DFT (r2SCAN) gives tetragonal PdZn3Zr4 (space group P4/mmm) a permittivity at 633 nm (ε1) of 0.75 and a permittivity at 633 nm (ε2) of 22. DFT (r2SCAN) predicts that HfTi2Ni2Pd2As4 (space group Pm) has a states at the Fermi level of 0.15 per eV per atom. r²SCAN+rVV10 shifted to the HSE06 gap gives triclinic C10H12Cl4CoN2 (space group P-1) an onset of direct absorption at 1 per μm of 3.77 eV, a calculated onset above band gap of 0.12 eV, an onset of direct absorption at 10 per μm of 5.70 eV, a direct absorption at 589 nm of 0.00 per μm and an efficiency of an ideal solar cell 0.5 μm thick by direct absorption of 0.3 %. DFT (r2SCAN) gives trigonal Li2HfF6 (lithium hexafluorohafnate) (space group P-31m) a distance to the next valence band of 0.00 eV. DFT (r2SCAN) predicts that LuScCoSi2 (space group C2/m) has a states at the Fermi level of 0.45 per eV per atom. DFT (r2SCAN) gives Sr3BO5 (space group I4/mcm) a formation energy of -2.81 eV/atom. DFT (r2SCAN) gives orthorhombic Cu3LaZn2 (space group Cmmm) an elastic constant (C44) of 55.4 GPa, an elastic constant (C55) of 41.5 GPa and an elastic constant (C66) of 39.1 GPa. DFT (r2SCAN) predicts that hexagonal As2BTi6 (space group P-62m) has a field gradient Vzz (B) of -0.77 ×10²¹ V/m², a field gradient's asymmetry (B) of 0.00, a quadrupole coupling size (B) of 0.756 MHz, a highest NQR line (B) of 0.378 MHz, a field gradient Vzz (As) of 0.76 ×10²¹ V/m² and a field gradient's asymmetry (As) of 0.00.